Calculated properties

## CoZr7Br6 [R-3], (0001) surface
r²SCAN results
surface energy: 0.0 J/m²

## MgAl3SnN5 [P21], (10-2) surface
r²SCAN results
remark: may be polar
surface energy: 2.1 J/m²

## Ca16Bi12Sc15TaS20 [R3m], (01-18) surface
r2SCAN+rVV10 results
surface energy: 0.6 J/m²

## lutetium pyrosilicate [P4_32_12], (001) surface
r²SCAN results
surface energy: 1.3 J/m²

## SrYMgTaO6 [P2_1], (101) surface
r²SCAN results
surface energy: 1.5 J/m²

## TiGeSe3 [Fddd], (131) surface
r2SCAN+rVV10 results
surface energy: 0.3 J/m²

## CaScHf2N4 [Imma], (001) surface
r²SCAN results
surface energy: 1.3 J/m²

## HfTi3O8 [C222], (111) surface
r2SCAN+rVV10 results
surface energy: 1.0 J/m²

## Bi2(CN2)3 [R-3c], (11-23) surface
r²SCAN results
surface energy: 0.3 J/m²

## Ag3ScSb2S6 [R3], (10-11) surface
r2SCAN+rVV10 results
remark: may be polar
surface energy: 0.7 J/m²

## Tl4TiO4 [I-4], (130) surface
r2SCAN+rVV10 results
surface energy: 0.3 J/m²

## Zn3In2GaAs3Te3 [Pmm2], (001) surface
r2SCAN+rVV10 results
surface energy: 0.7 J/m²

## rubidium germanium chloride [Pna2_1], (010) surface
r2SCAN+rVV10 results
surface energy: 0.1 J/m²

## ZnAl2SiN4 [Cm], (11-1) surface
r²SCAN results
remark: may be polar
surface energy: 2.5 J/m²

## CdZn3(NH2)2F6 [Pmn21], (110) surface
r²SCAN results
surface energy: 0.3 J/m²

## MnNi2Pt3 [Pmmm], (001) surface
r²SCAN results
surface energy: 2.1 J/m²

## Ta5CN4 [P-6m2], (10-10) surface
r²SCAN results
surface energy: 3.0 J/m²

## MnIrBi4 [P2_12_12], (001) surface
r2SCAN+rVV10 results
surface energy: 0.8 J/m²

## Y4Fe2O9 [P2_1/c], (011) surface
r²SCAN results
surface energy: 1.2 J/m²

## MgCdTa4O12 [Cmmm], (110) surface
r²SCAN results
surface energy: 1.1 J/m²

## La2ON [I41/amd], (105) surface
r2SCAN+rVV10 results
surface energy: 1.2 J/m²

## Na2AgZn2TaO6 [C2/m], (11-1) surface
r²SCAN results
surface energy: 0.7 J/m²

## CaSn2Bi [Cmcm], (131) surface
r2SCAN+rVV10 results
surface energy: 0.6 J/m²

## LiLa2BiO6 [P2_1/c], (100) surface
r²SCAN results
surface energy: 0.9 J/m²

## NaLa(O2)2 [Pc], (11-1) surface
r²SCAN results
surface energy: 0.7 J/m²

## NaLiMgSnSe4 [I-4], (100) surface
r2SCAN+rVV10 results
surface energy: 0.5 J/m²

## ScWC2 [Fd-3m], (100) surface
r²SCAN results
surface energy: 1.3 J/m²

## GeNb2Se4 [P2_1/c], (100) surface
r2SCAN+rVV10 results
surface energy: 0.2 J/m²

## Ca2InThTe4 [I4/mmm], (101) surface
r2SCAN+rVV10 results
surface energy: 0.6 J/m²

## BaPd2Bi2 [P2_1/m], (013) surface
r2SCAN+rVV10 results
surface energy: 0.8 J/m²

## Hf3ReOs2N [Fd-3m], (100) surface
r²SCAN results
surface energy: 3.0 J/m²

## CuO2 [Pnnm], (120) surface
r2SCAN+U+rVV10 results
remark: may be polar
surface energy: 0.9 J/m²